| formula | system | theory | remark | result |
|---|---|---|---|---|
| θ-CuGa<sub>2</sub> | - | PBE | - | density of electronic states g(E) within roughly 0.2 eV on either side of the Fermi level 0.251 states/eV per atom; average v<sub>F</sub> 11.27 10⁵ m/s |
| In<sub>4</sub>AlGa<sub>3</sub>Se<sub>4</sub>Te<sub>4</sub> | isolated sheet | PW91 | doubtful: it includes the strain energy of another functional's geometry | mixing energy relative to isostructural InGaSeTe and InAlSeTe sheets -2.817 meV/atom |